First-principles data

Cs2CoPdF6 (space group R-3m) / r2SCAN+U / density: 5.31 g/cm³ / energy above competing phases: 17 meV/atom
Ba2CoRhO6 (space group Fm-3m) / r2SCAN+U / density: 6.80 g/cm³ / energy above competing phases: 24 meV/atom / states at Fermi level: 0.04 per eV per atom